{"compound": "ordered AlP0.4As0.4Sb0.2", "space_group": "#119", "method": "PBE", "enthalpy of formation [eV/atom]": -0.4}
{"compound": "RhAl2", "space_group": "#123", "method": "MACE-MPA-0 (machine-learned potential)", "Hill-averaged shear modulus G_H [GPa]": 67.80, "isotropic Young's modulus in the Voigt–Reuss–Hill (VRH) scheme [GPa]": 174.2, "C11 [GPa]": 257.1, "C12 [GPa]": 60.92, "C13 [GPa]": 64.41, "C33 [GPa]": 330.4}